Calculated properties

According to HSE06 on r²SCAN geometries, a Ga atom (neighbours O at 1.82, 1.85 and 1.91 Å; H at 1.60 Å; nearest metal In at 2.94 Å; 1.6 Å from the defect) at an O vacancy holding one H (charge 0; as H on metal; the missing O was bonded to 1 In and 2 Ga; nearest metals Ga at 2.0 Å, Ga at 2.3 Å, In at 2.4 Å, In at 2.7 Å and In at 3.5 Å) in amorphous oxide of In and Ga in the atomic ratio 1:1 (remark: not checked against measurements; a learned potential made the glass; this method's Ga and In couplings were 30 to 70% too small in two measured radicals; the isotropic part lacks core polarization; this form is never the stable one in HSE06) has a Ga-69 isotropic HFCC of 133 MHz, a principal hyperfine parameter A_ii(⁶⁹Ga), smallest by absolute value of 125 MHz, a principal value of A(⁶⁹Ga) with the second-largest magnitude of 126 MHz and a principal ⁶⁹Ga HFCC (largest in magnitude) of 148 MHz.
At the DFT (r2SCAN) level, a Ga atom (neighbours O at 1.85, 1.94, 1.95, 1.96 and 1.98 Å; nearest metal Ga at 3.09 Å; 4.43 Å from the defect) at an O vacancy (charge +1; the missing O was bonded to 2 Ga and 1 Zn; nearest metals Ga at 1.7 Å, Zn at 2.3 Å, Ga at 3.1 Å, Ga at 3.3 Å and Ga at 3.4 Å) in amorphous oxide of Ga and Zn in the atomic ratio 2:1 (remark: not checked against measurements; a learned potential made the glass; it may ionize in a larger cell; this method's Ga and In couplings were 30 to 70% too small in two measured radicals; the isotropic part lacks core polarization; this form is never the stable one in HSE06) shows a Ga-69 isotropic HFCC of 51.5 MHz, a principal hyperfine parameter A_ii(⁶⁹Ga), smallest by absolute value of 50.9 MHz, a principal value of A(⁶⁹Ga) with the second-largest magnitude of 51.3 MHz and a principal ⁶⁹Ga HFCC (largest in magnitude) of 52.3 MHz.